Simulation summary

With ωB97M-V//ωB97X-D3(BJ), we obtain for the gas-phase dissociative electron attachment e⁻ + ZnEt(SH) → ZnEt + SH⁻ (remark: not checked against measurements) a thermochemical threshold energy at 0 K of 1.41 eV. Calculations on the surface reaction Al(Me-amd)(CH₃)(ads) → Al(Me-amd)(ads) + CH₃(ads) on CoAl(110) (Al/Co termination) (Me-amd: N,N'-dimethylacetamidinate) with RPBE//rev-vdW-DF2 (remark: the top lies below the separated reactants or products) yield an activation barrier from the adsorbed reactant of -0.13 eV. With HSE06 ΔSCF on r2SCAN geometries, we obtain for the nearest metal to an H on metal at interstitial H (charge -1) in amorphous In-Ga-Zn oxide (In:Ga:Zn = 2:2:1) (remark: not checked against measurements; a learned potential made the glass; without the cell's charged background, about 0.2 eV higher per unit of positive charge; some sites include a lasting rearrangement of the glass; most sites probably have a lower form) a core-level Zn 2p binding-energy shift (relative to its element's mean in the defect-free film, lowest of 7 sites where that is Zn) of -0.43 eV and a core-level Zn 2p binding-energy shift (relative to its element's mean in the defect-free film, highest of 7 sites where that is Zn) of 0.73 eV. With transition-state theory on r2SCAN+rVV10, we obtain for one Kr atom in porous organosilicate glass (SiCOH) with two methyl groups to three Si (modelled as Si27C18O45H54) (remark: not checked against measurements; the glass is a bond-switching model; uncertain by an order of magnitude or more; a real film may be far more permeable; in some cells what the saddle joins is unconfirmed, or a lower path may be missing, or the top is approximate, as no saddle converged) a log10 of the permeability in mol/(m s Pa) (dilute gas, 25 °C, median over 5 cells) of -11.8, a log10 of the permeability in mol/(m s Pa) (dilute gas, 200 °C, median over 5 cells) of -12.5 and a log10 of the permeability in mol/(m s Pa) (dilute gas, 400 °C, median over 5 cells) of -12.7. With PBE0-D3(BJ)/SMD//B3LYP-D4, we obtain for aqueous-phase Si–O bond scission in the SiO₂ model cluster Si(OSiH₃)(OH)₂-OSiH₃ by H2O with the assistance of ethylenediamine (EDA) (explicit solvation by 3 further H2O, 1 mol dm⁻³ etchant, by an associative mechanism) (remark: this method missed its lab check) a Gibbs energy of the reactant complex relative to the separated reactants (25 °C) of -9.2 kJ/mol, a Gibbs energy of the first transition state relative to the separated reactants (Si-O forms and 2 H transfers, 25 °C) of 44.4 kJ/mol, a Gibbs energy of the intermediate relative to the separated reactants (adduct, 25 °C) of 23.0 kJ/mol, a Gibbs energy of the second transition state relative to the separated reactants (Si-O breaks, 25 °C) of 52.2 kJ/mol and a Gibbs energy of the product complex relative to the separated reactants (25 °C) of -3.7 kJ/mol. Calculations on the reaction ZnH(OH)(g) → Zn(OH)(g) + H(g) with PBE0-D3(BJ)//ωB97X-D3(BJ) (remark: not checked against measurements) yield a bond dissociation energy at 0 K of 3.32 eV. With r2SCAN+rVV10//rev-vdW-DF2, we obtain for CHCHCCC* → CHCHC* + C2* on Ni/Si-terminated NiSi(111) (remark: the same calculation in rev-vdW-DF2 missed its lab check; the surface itself rearranges) an activation barrier from the adsorbed reactant of 1.81 eV. With rev-vdW-DF2//r2SCAN+rVV10, we obtain for the reaction O-[C3H9Si]* + Hf(NMe2)4 → O-Hf(NMe2)3* + [C3H9Si]NMe2 (Hf(NMe2)4 = tetrakis(dimethylamido)hafnium) at a full inhibitor layer of (dimethylamino)trimethylsilane (bound by SiMe3(NMe2) + H* → SiC3H9* + C2H7N; 2.7 per nm²), less one molecule per cell, on W native oxide, modeled as a-WO₃ with 4.1 OH/nm² (simulation cell cross-section 1.46 nm²) (remark: not checked against measurements; one patch of a glass that a learned potential made) a reaction energy (from the separated reactants to the adsorbed products) of 0.37 eV and a reaction energy (from the separated reactants to the separated products) of -0.67 eV. Calculations on a single Ru adatom on Ru(0001) at −1.5% biaxial strain with transition-state theory on RPBE with r2SCAN+rVV10's prefactor (remark: not checked against measurements; functionals disagree on its spin) yield a rate per path of hopping in the easiest direction (25 °C) of 57000 s⁻¹, a rate per path of hopping in the easiest direction (100 °C) of 2e+06 s⁻¹, a rate per path of hopping in the easiest direction (250 °C) of 1.1e+08 s⁻¹ and a rate per path of hopping in the easiest direction (400 °C) of 1.1e+09 s⁻¹. Calculations on a freestanding ZnO thin film with (0001) orientation and 3 cation layers derived from the wurtzite structure (P63mc) (2×2 cell, with 1 × (O²⁻ added on the positive face and O²⁻ taken off on the negative face) per 36 Å² cell) with one-shot HSE06 on r2SCAN+rVV10 orbitals and geometries (remark: not checked against measurements; the k-mesh can miss a band edge) yield an ionisation energy (polarization's positive face) of 6.95 eV, an ionisation energy (polarization's negative face) of 7.10 eV, an electron affinity (polarization's positive face) of 5.24 eV, an electron affinity (polarization's negative face) of 5.39 eV and a calculated band gap (counting any surface states) of 1.71 eV. With r²SCAN, we obtain for an Au substitutional on Hf in baddeleyite-type hafnium dioxide (net spin moment: 1 μB for charge 0, 0 μB for charge -1) (remark: one charge is never the lowest (negative U); such values missed their lab check) an effective phonon energy (charge 0, along the 0/-1 configuration coordinate) of 25 meV, a relaxation energy (charge -1, from the geometry of charge 0) of 1.27 eV, a Huang Rhys factor (charge -1, from the geometry of charge 0) of 37, an effective phonon energy (charge -1, along the 0/-1 configuration coordinate) of 30 meV and an emission width at 0 K (electron capture at charge 0) of 0.56 eV. Calculations on the initially clean, siloxane-terminated α-quartz SiO₂(0001) surface after adsorption of 0.7 HF molecules per nm² (1.44 nm^2 surface supercell) with r2SCAN+rVV10 (remark: a rebuilt layer, which a real surface needn't reach) yield a shift of the vacuum level from the unmodified surface (against the potential deep in the slab) of -0.02 eV. Calculations on gaseous SeCl(NEtMe)⁻ (doublet, in loosely held pieces, anion of: chloro(ethylmethylamido)selenium) with ωB97X-D3(BJ) yield a Se-Cl distance of 5.838 Å and a Se-N distance of 1.777 Å. Calculations on an interstitial Fe atom neighboring a substitutional In impurity in diamond cubic silicon (spin-3/2 center with charge 0 and roughly C_2v symmetry) with PBEsol on HSE06 geometries yield a net spin on all the Fe atoms of 2.18 electrons, a net spin on all the In atoms of 0.08 electrons and a net spin on all the Si atoms of 0.74 electrons. Calculations on the gas-phase dissociation SnH3(OSiMe3) → SnH3 + OSiMe3 with B2GP-PLYP-D3(BJ)//ωB97X-D3(BJ) (remark: not checked against measurements) yield a bond dissociation energy at 0 K of 4.17 eV. Calculations on the gas-phase dissociative ionization e⁻ + Pt(CO)2(NCMe) → Pt(CO)2 + MeCN⁺ + 2 e⁻ (NCMe: acetonitrile) with ωB97M-V//ωB97X-D3(BJ) (remark: not checked against measurements) yield a thermochemical threshold energy at 0 K of 12.23 eV. With transition-state theory on r2SCAN+rVV10, we obtain for tetrakis(ethylmethylamido)hafnium adsorbed on β-Si₃N₄(0001) with 6.0 OH/nm² and 6.0 NH/nm² (simulation cell cross-section 1.50 nm²) (remark: not checked against measurements; the slab has a lower form) a Arrhenius activation energy of molecular desorption (250 °C) of 1.03 eV, a log10 of the prefactor of molecular desorption in s⁻¹ (250 °C) of 20.3, a log10 of the rate constant of molecular desorption in s⁻¹ (150 °C) of 8.0, a log10 of the rate constant of molecular desorption in s⁻¹ (250 °C) of 10.3, a log10 of the rate constant of molecular desorption in s⁻¹ (350 °C) of 11.9 and a log10 of the rate constant of molecular desorption in s⁻¹ (450 °C) of 13.0. Calculations on rutile TiO2 with 1 Y for Ti and 1 F for O in 16 formula units (lowest arrangement found, stress-free, space group Cm, the ideal rutile cell's axes a ≤ b, single domain at 0 K and fixed strain) with r2SCAN+rVV10 with PBEsol's Born charges and ε∞ (remark: this method missed its lab check; the rutile cell can't hold a distortion that may lower it; a very soft mode makes the permittivity uncertain along one axis; functionals disagree on how polar it is; the cell is polar, so this may be a frozen ferroelectric's response; undoped rutile TiO2 comes out much too soft) yield a mean static permittivity of 560, a static permittivity along a of 340, a static permittivity along b of 340 and a static permittivity along c of 1010. Calculations on Se-site Sn in free-standing 2H-WSe₂ single layer with dielectric-dependent range-separated hybrid r2SCAN (remark: such values missed their lab check) yield a transition level above valence band (+1/0) of 0.44 eV, a transition level below conduction band (+1/0) of 2.14 eV, a transition level relative to the vacuum level (+1/0) of -5.33 eV, a transition level above valence band (0/-1) of 1.54 eV, a transition level below conduction band (0/-1) of 1.03 eV and a transition level relative to the vacuum level (0/-1) of -4.22 eV. With r²SCAN, we obtain for Cu interstitial in a-Ta₃₆Si₁₄N₅₀ (atom relaxed after insertion at the largest voids, unweighted mean over sites) (remark: not checked against measurements; a learned potential made the glass; the glass settled further at some sites) a solution energy (against bulk Cu) of 0.73 eV. Calculations on cyclo[C(CH)CHCHCHCH](ads) on Rh(111) with r2SCAN+rVV10//rev-vdW-DF2 (remark: the same calculation in rev-vdW-DF2 missed its lab check; the slab's lower magnetic state isn't used) yield a formation energy (against CH4(g) and H2(g)) of 5.71 eV. Calculations on a surface Ta atom (bonded to 5 N, and to S of the adsorbate; 0.6 Å below the adsorbate-free surface's top heavy atom) beside intact adsorbed EtSH on bare, distorted (100) surface of cubic TaN (0.65 nm⁻² coverage) with r2SCAN+rVV10 (remark: the thin slab distorts; the surface is metastable, as it has a lower form) yield a shortest bond length Ta-N of 2.19 Å, a longest bond length Ta-N of 2.28 Å and a bond length Ta-S (to the adsorbate) of 2.62 Å. With CCSD(T)//PBE0-D3(BJ), we obtain for the gas-phase reaction Al(EtCp)Cl2 → AlHCl2 + cyclo[C(CHCH3)CHCHCHCH] (remark: not checked against measurements) a reaction enthalpy at 298 K of 178.1 kJ/mol. With ωB97M-V//r2SCAN+rVV10, we obtain for the etch reaction 1/2 Ga2O3(s) + 3 Htfac(g) → Ga(tfac)3(g) + 1.5 H2O(g) (tfac = trifluoroacetylacetonate) of Ga₂O₃(s) [C2/m] (remark: only r2SCAN+rVV10 has a lab check's verdict) an overall reaction energy per atom removed of -0.29 eV.